| Compound | Symmetry | System | Theory | Remark | Axial ⁹¹Zr hyperfine coupling b (A∥ = a + 2b) [MHz] |
|---|---|---|---|---|---|
| monoclinic ZrO2 | P21/c | Sr on Zr's site next to Ta on Zr's site, charge 0, spin 1/2, about C1 symmetry, nucleus: Zr with 7 O at 2.03 to 2.47 Å, 2.04 Å from the atom with the most spin | PBEsol on HSE06 geometries | this charge is never the stable one; the isotropic part lacks core polarization | 0.59 |